{"compound": "TcNi", "space_group": "P4/mmm", "method": "MACE-MPA-0 (machine-learned potential)", "remark": "doubtful: the cell and its end members may not have kept one structure", "enthalpy of mixing ΔH_mix with respect to pure Fm3̄m technetium and Fm3̄m nickel [meV/atom]": -7.383}